{"compound": "Al2MgS2Se2", "space_group": "C2, no. 5", "system": "superlattice with a 1 + 1 repeat", "method": "DFT-PBEsol", "polycrystalline transverse sound velocity [km s⁻¹]": 2.566, "Debye temperature from elastic constants [K]": 297.9}